Computed values

the polar Pca2₁ phase of Hf0.5Zr0.5O2 with 6.25 cat.% Sc and compensating vacancies on 1.56% of O sites (uniform switching with polar-spacer interchange, (111) film, ε_biax = +2%, one quasirandom Hf15Zr15Sc2O63 cell) was studied in r2SCAN+rVV10, where its cell volume per cation at the saddle point equals 33.96 Å³ and its computed energy gap (at the transition state) equals 4.2 eV. Within r2SCAN+rVV10, Pbcn HfO2 (in-plane cell vectors of the polar phase's (001) plane scaled by +1% biaxial strain, own orientation of lowest energy) is found to have a cell volume normalized per cation site of 37.28 Å³ and an average biaxial film stress σ_f (compressive negative) of 8.5 GPa.